Relaxed structures from a DFT study of a Si vacancy near the interface of pseudomorphic Ge on Si(001)

They can include metastable forms and reference structures, such as a clean host or a free molecule. Learned potentials proposed many of the starting structures, and made any amorphous part.

A periodic cell (Ge240Si239, charge -2), relaxed in HSE06:
479
Lattice="12.174 12.174 0 -12.174 12.174 0 0 0 33.8162" pbc="T T T"
Ge -0.61 1.828 0.7
Ge 3.042 3.044 0.7
Ge -1.828 5.48 0.7
Ge 1.824 6.697 0.7
Ge -6.697 7.915 0.7
Ge 5.477 7.915 0.7
Ge -3.045 9.132 0.7
Ge 9.13 9.133 0.7
Ge 0.608 10.349 0.7
Ge -7.913 11.567 0.699
Ge 4.259 11.568 0.7
Ge -4.261 12.784 0.7
Ge 7.912 12.786 0.7
Ge -0.61 14.002 0.699
Ge 3.041 15.22 0.699
Ge -5.479 16.436 0.7
Ge 6.693 16.438 0.699
Ge -1.828 17.654 0.7
Ge 1.825 18.872 0.7
Ge 0.608 22.524 0.7
Ge -0.001 0.002 2.167
Ge -1.219 3.654 2.167
Ge 2.432 4.87 2.166
Ge -6.089 6.089 2.167
Ge 6.086 6.088 2.166
Ge -2.437 7.306 2.167
Ge 1.216 8.523 2.166
Ge -7.305 9.741 2.167
Ge 4.868 9.741 2.166
Ge -3.653 10.958 2.167
Ge 8.521 10.96 2.166
Ge -0.001 12.176 2.166
Ge -8.523 13.391 2.167
Ge 3.65 13.394 2.167
Ge -4.87 14.61 2.167
Ge 7.303 14.612 2.167
Ge -1.219 15.828 2.166
Ge 2.433 17.046 2.167
Ge -2.436 19.481 2.166
Ge 1.217 20.698 2.167
Ge -3.045 3.045 3.63
Ge 0.607 4.262 3.63
Ge 4.259 5.478 3.627
Ge -4.263 6.697 3.63
Ge -0.61 7.913 3.629
Ge -9.131 9.132 3.63
Ge 3.042 9.131 3.628
Ge -5.478 10.349 3.63
Ge 6.695 10.351 3.627
Ge -1.826 11.566 3.629
Ge 10.348 11.567 3.63
Ge -10.348 12.783 3.63
Ge 1.824 12.784 3.63
Ge -6.696 14 3.629
Ge 5.476 14.003 3.629
Ge -3.044 15.218 3.63
Ge 0.606 16.437 3.629
Ge 4.259 17.654 3.63
Ge -4.262 18.871 3.628
Ge -0.61 20.089 3.629
Ge 1.216 2.435 5.093
Ge -3.655 4.871 5.094
Ge -0.003 6.088 5.093
Ge 3.65 7.304 5.09
Ge -4.871 8.522 5.094
Ge 7.304 8.524 5.09
Ge -1.218 9.739 5.093
Ge -9.739 10.957 5.094
Ge 2.432 10.957 5.092
Ge -6.086 12.174 5.094
Ge 6.085 12.176 5.091
Ge -2.434 13.392 5.092
Ge 9.739 13.393 5.093
Ge 1.214 14.611 5.093
Ge -7.305 15.826 5.091
Ge 4.867 15.828 5.094
Ge -3.652 17.045 5.092
Ge -0.001 18.263 5.093
Ge 3.652 19.48 5.094
Ge -1.217 21.915 5.093
Ge -0.61 1.827 6.558
Ge 3.043 3.043 6.555
Ge -1.829 5.478 6.558
Ge 1.825 6.695 6.556
Ge -6.697 7.914 6.56
Ge 5.477 7.914 6.551
Ge -3.043 9.129 6.558
Ge 9.13 9.133 6.555
Ge 0.608 10.346 6.558
Ge -7.912 11.565 6.558
Ge 4.258 11.566 6.554
Ge -4.258 12.782 6.557
Ge 7.911 12.784 6.555
Ge -0.61 14.001 6.559
Ge 3.039 15.22 6.557
Ge -5.478 16.435 6.554
Ge 6.693 16.436 6.558
Ge -1.827 17.656 6.557
Ge 1.824 18.872 6.558
Ge 0.609 22.523 6.558
Ge 0 0.001 8.021
Ge -1.22 3.652 8.021
Ge 2.433 4.869 8.018
Ge -6.087 6.088 8.024
Ge 6.089 6.09 8.014
Ge -2.438 7.303 8.025
Ge 1.214 8.519 8.022
Ge -7.306 9.74 8.024
Ge 4.866 9.738 8.015
Ge -3.652 10.954 8.022
Ge 8.522 10.959 8.018
Ge -0.002 12.172 8.021
Ge -8.522 13.391 8.02
Ge 3.646 13.392 8.018
Ge -4.865 14.61 8.018
Ge 7.303 14.61 8.02
Ge -1.218 15.829 8.021
Ge 2.433 17.047 8.022
Ge -2.433 19.483 8.022
Ge 1.219 20.698 8.025
Ge 0.609 4.256 9.484
Ge 4.263 5.481 9.476
Ge -4.262 6.692 9.493
Ge -0.61 7.904 9.489
Ge -9.131 9.135 9.493
Ge 3.042 9.127 9.482
Ge -5.477 10.346 9.488
Ge 6.691 10.347 9.475
Ge -1.826 11.561 9.487
Ge 10.345 11.571 9.484
Ge -10.347 12.786 9.485
Ge 1.823 12.779 9.488
Ge -6.69 13.999 9.479
Ge 5.471 14.002 9.479
Ge -3.042 15.222 9.487
Ge 9.128 15.215 9.485
Ge 0.606 16.44 9.487
Ge 4.259 17.655 9.488
Ge -4.262 18.874 9.482
Ge -0.609 20.097 9.489
Ge 3.648 7.3 10.945
Ge 7.306 8.527 10.944
Ge -6.09 12.173 10.947
Ge 6.077 12.173 10.934
Ge -2.434 13.391 10.947
Ge 1.215 14.61 10.947
Ge -7.297 15.829 10.934
Ge 4.872 15.828 10.948
Ge 1.214 2.433 10.951
Ge -3.65 4.865 10.956
Ge -0.003 6.076 10.954
Ge -4.875 8.519 10.956
Ge -1.22 9.732 10.951
Ge 2.428 10.949 10.951
Ge -9.743 10.962 10.955
Ge 9.741 13.394 10.951
Ge -3.648 17.052 10.951
Ge 0.001 18.27 10.951
Ge 3.656 19.482 10.956
Ge -1.216 21.925 10.953
Ge -0.61 1.827 12.421
Ge -1.818 5.446 12.427
Ge 1.829 6.674 12.413
Ge -6.696 7.914 12.432
Ge 5.477 7.914 12.402
Ge -3.043 9.116 12.418
Ge 9.125 9.152 12.412
Ge 0.605 10.33 12.42
Ge -7.916 11.576 12.416
Ge 4.256 11.564 12.407
Ge -4.26 12.779 12.408
Ge 7.897 12.782 12.393
Ge -0.61 14.001 12.414
Ge -9.116 15.22 12.393
Ge 3.041 15.223 12.408
Ge -5.476 16.438 12.407
Ge 6.698 16.424 12.418
Ge -1.825 17.671 12.42
Ge 1.824 18.885 12.417
Ge 0.599 22.556 12.426
Ge -0.006 0.021 13.915
Ge -1.213 3.633 13.916
Ge 2.422 4.841 13.876
Ge -6.074 6.078 13.885
Ge 6.086 6.091 13.87
Ge -2.431 7.281 13.874
Ge 1.211 8.493 13.881
Ge -7.318 9.75 13.885
Ge 4.868 9.737 13.869
Ge -3.657 10.948 13.871
Ge 8.532 10.986 13.874
Ge -0.004 12.166 13.872
Ge -8.543 13.401 13.873
Ge 3.652 13.396 13.868
Ge -4.871 14.606 13.868
Ge 7.326 14.601 13.875
Ge -1.216 15.836 13.872
Ge 2.438 17.054 13.871
Ge -2.43 19.508 13.88
Ge 1.212 20.72 13.874
Ge 4.26 5.465 15.32
Ge 3.041 9.121 15.329
Ge -5.477 10.335 15.34
Ge 6.694 10.365 15.319
Ge -1.827 11.541 15.334
Ge 1.823 12.788 15.328
Ge -6.701 14.002 15.322
Ge 5.482 14.002 15.322
Ge -3.043 15.216 15.328
Ge 0.607 16.462 15.334
Ge 4.257 17.668 15.339
Ge -4.261 18.882 15.329
Ge 0.663 4.125 15.375
Ge -4.233 6.647 15.354
Ge -0.605 7.85 15.351
Ge -9.16 9.182 15.353
Ge 10.289 11.703 15.372
Ge -10.38 12.924 15.372
Ge 9.163 15.079 15.374
Ge -0.615 20.153 15.35
Ge -3.608 4.781 16.788
Ge 0.016 5.984 16.788
Ge 3.647 7.289 16.792
Ge -4.86 8.491 16.791
Ge 7.308 8.542 16.792
Ge -1.217 9.697 16.79
Ge -9.785 11.048 16.787
Ge 2.426 10.954 16.79
Ge -6.098 12.171 16.792
Ge 6.093 12.185 16.798
Ge -2.435 13.379 16.789
Ge 1.215 14.624 16.789
Ge -7.313 15.819 16.798
Ge 4.878 15.833 16.792
Ge -3.646 17.05 16.79
Ge -0.003 18.306 16.79
Ge 3.64 19.513 16.791
Ge -1.235 22.019 16.787
Ge 0.909 2.326 17.051
Ge 10.048 13.497 17.051
Si 2.983 3.021 18.116
Si 7.972 12.809 18.116
Si -1.72 5.154 18.21
Si 1.821 6.658 18.196
Si -6.697 7.915 18.196
Si 5.477 7.916 18.187
Si -3.01 9.01 18.199
Si 9.133 9.173 18.195
Si 0.603 10.331 18.192
Si -7.937 11.589 18.197
Si 4.252 11.581 18.184
Si -4.253 12.74 18.191
Si -0.61 14.002 18.191
Si 3.033 15.264 18.191
Si -5.472 16.424 18.184
Si 6.717 16.416 18.198
Si -1.823 17.674 18.191
Si 1.79 18.995 18.199
Si 0.5 22.853 18.208
Si -0.178 0.541 19.496
Si -1.046 3.128 19.509
Si 2.445 4.822 19.534
Si -2.373 7.108 19.51
Si 1.218 8.497 19.535
Si 4.864 9.75 19.538
Si -7.313 9.754 19.532
Si -3.633 10.885 19.529
Si 8.509 11.009 19.533
Si -0.002 12.167 19.537
Si -8.541 13.433 19.534
Si 3.643 13.417 19.537
Si -4.863 14.588 19.537
Si 7.32 14.572 19.533
Si -1.218 15.838 19.536
Si 2.412 17.12 19.529
Si -6.084 18.255 19.538
Si 6.092 18.251 19.533
Si -2.438 19.508 19.534
Si 1.152 20.898 19.508
Si 0.606 4.181 20.874
Si 4.258 5.47 20.889
Si -4.239 6.658 20.882
Si -0.608 7.863 20.882
Si 3.04 9.126 20.892
Si -9.156 9.174 20.881
Si -5.476 10.336 20.89
Si 6.697 10.362 20.889
Si -1.827 11.545 20.891
Si 10.35 11.654 20.869
Si -10.4 12.848 20.87
Si 1.822 12.789 20.892
Si -6.701 13.999 20.889
Si 5.481 14.007 20.889
Si -3.043 15.216 20.892
Si 9.175 15.158 20.875
Si 0.606 16.461 20.891
Si 4.255 17.67 20.89
Si -4.26 18.88 20.892
Si -0.612 20.143 20.881
Si -3.628 4.829 22.224
Si 0.003 6.034 22.225
Si 3.654 7.298 22.248
Si -4.857 8.502 22.231
Si 7.3 8.534 22.247
Si -1.22 9.707 22.234
Si -9.768 11.005 22.221
Si 2.429 10.955 22.247
Si -6.084 12.173 22.242
Si -2.435 13.383 22.244
Si 1.215 14.623 22.244
Si 4.864 15.833 22.242
Si -3.649 17.051 22.247
Si -0.001 18.299 22.233
Si 3.636 19.505 22.231
Si -1.223 21.974 22.222
Si 1.256 2.449 22.306
Si 6.074 12.178 22.255
Si 9.698 13.382 22.306
Si -7.294 15.827 22.255
Si -0.61 1.829 23.615
Si -1.823 5.464 23.598
Si 1.822 6.674 23.592
Si -6.698 7.916 23.587
Si 5.477 7.916 23.607
Si -3.045 9.122 23.601
Si 9.132 9.159 23.59
Si 0.602 10.335 23.596
Si -7.926 11.579 23.588
Si 4.251 11.566 23.609
Si -4.262 12.782 23.605
Si 7.881 12.779 23.645
Si -0.61 14.003 23.599
Si -9.101 15.227 23.645
Si 3.041 15.224 23.605
Si -5.472 16.44 23.609
Si 6.704 16.427 23.589
Si -1.822 17.671 23.596
Si 1.824 18.884 23.601
Si 0.603 22.543 23.597
Si -6.087 6.085 24.944
Si -7.309 9.747 24.943
Si -0.002 0.008 24.973
Si -1.218 3.65 24.973
Si 2.444 4.878 24.981
Si 6.089 6.093 24.967
Si -2.434 7.294 24.955
Si 1.214 8.507 24.952
Si 4.864 9.739 24.967
Si -3.652 10.953 24.957
Si 8.509 10.954 24.981
Si -0.004 12.169 24.953
Si -8.507 13.39 24.979
Si 3.645 13.395 24.964
Si -4.865 14.611 24.964
Si 7.287 14.616 24.979
Si -1.217 15.837 24.953
Si 2.431 17.053 24.957
Si -2.435 19.5 24.951
Si 1.213 20.712 24.954
Si 0.609 4.263 26.327
Si 4.267 5.488 26.333
Si -4.265 6.695 26.312
Si -0.611 7.909 26.316
Si -9.13 9.137 26.311
Si 3.036 9.126 26.317
Si 6.686 10.344 26.333
Si -5.484 10.351 26.311
Si -1.828 11.565 26.317
Si 10.344 11.568 26.327
Si -10.345 12.785 26.326
Si 1.819 12.782 26.317
Si -6.685 14 26.332
Si 5.465 14.006 26.332
Si -3.039 15.224 26.317
Si 9.124 15.221 26.326
Si 0.607 16.441 26.316
Si 4.262 17.655 26.312
Si -4.257 18.881 26.317
Si -0.61 20.097 26.315
Si 1.219 2.437 27.684
Si -3.658 4.874 27.679
Si -0.002 6.089 27.682
Si 3.652 7.311 27.688
Si -4.873 8.523 27.67
Si 7.301 8.521 27.688
Si -1.218 9.738 27.674
Si -9.737 10.958 27.679
Si 2.43 10.955 27.675
Si -6.081 12.172 27.683
Si 6.081 12.177 27.684
Si -2.433 13.394 27.675
Si 9.735 13.395 27.684
Si 1.213 14.611 27.675
Si -7.301 15.829 27.684
Si 4.86 15.833 27.683
Si -3.65 17.051 27.675
Si -0.002 18.268 27.673
Si 3.652 19.483 27.67
Si -1.219 21.917 27.682
Si -0.61 1.829 29.039
Si 3.045 3.046 29.041
Si -1.83 5.482 29.038
Si 1.824 6.698 29.041
Si -6.697 7.916 29.032
Si 5.477 7.916 29.047
Si -3.047 9.132 29.031
Si 9.129 9.133 29.041
Si 0.605 10.348 29.036
Si -7.911 11.567 29.038
Si 4.255 11.566 29.038
Si -4.256 12.784 29.038
Si 7.909 12.785 29.041
Si -0.61 14.003 29.036
Si 3.036 15.222 29.038
Si -5.475 16.44 29.038
Si 6.691 16.439 29.038
Si -1.826 17.657 29.035
Si 1.826 18.874 29.031
Si 0.61 22.524 29.038
Si 0 0.002 30.396
Si -1.22 3.655 30.396
Si 2.434 4.872 30.398
Si -6.091 6.091 30.395
Si 6.086 6.088 30.4
Si -2.438 7.308 30.394
Si 1.215 8.525 30.397
Si -7.304 9.74 30.395
Si 4.868 9.744 30.4
Si -3.65 10.957 30.395
Si 8.52 10.96 30.398
Si -0.002 12.176 30.394
Si -8.521 13.393 30.397
Si 3.648 13.394 30.395
Si -4.868 14.611 30.395
Si 7.3 14.613 30.397
Si -1.219 15.83 30.394
Si 2.43 17.049 30.395
Si -2.436 19.481 30.397
Si 1.218 20.697 30.394
Si -3.046 3.046 31.756
Si 0.606 4.263 31.756
Si 4.26 5.479 31.758
Si -4.264 6.699 31.754
Si -0.612 7.916 31.755
Si -9.131 9.132 31.754
Si 3.041 9.133 31.757
Si -5.478 10.35 31.754
Si 6.694 10.352 31.758
Si -1.826 11.566 31.755
Si 10.347 11.568 31.756
Si -10.348 12.784 31.756
Si 1.823 12.785 31.755
Si -6.695 14.002 31.755
Si 5.474 14.003 31.755
Si -3.044 15.22 31.755
Si 0.606 16.439 31.755
Si 4.257 17.655 31.754
Si -4.262 18.872 31.758
Si -0.609 20.089 31.755
Si 1.216 2.436 33.109
Si -3.655 4.873 33.109
Si -0.003 6.089 33.109
Si 3.651 7.306 33.11
Si -4.871 8.524 33.109
Si 7.303 8.525 33.111
Si -1.218 9.741 33.11
Si -9.74 10.958 33.109
Si 2.433 10.96 33.11
Si -6.087 12.176 33.108
Si 6.085 12.178 33.111
Si -2.435 13.393 33.108
Si 9.738 13.394 33.109
Si 1.215 14.612 33.108
Si -7.305 15.827 33.111
Si 4.866 15.829 33.108
Si -3.653 17.045 33.11
Si -0.002 18.264 33.11
Si 3.65 19.481 33.11
Si -1.218 21.915 33.109
